DFT results

## otherwise clean Si0.25Ge0.75(001)-2×1, band of the Si-H stretch of SiH bonded to three Ge (one mode per cell) at the reacting site before the step H* + H* → H2(g) (at neighbouring atoms of two dimers in one row (Si-H and Si-H)), 2.5 nm² cell
r2SCAN+rVV10 results
harmonic wavenumber: 2140 cm-1
anharmonic wavenumber (Morse estimate): 2058 cm-1
harmonic wavenumber with D in place of H: 1539 cm-1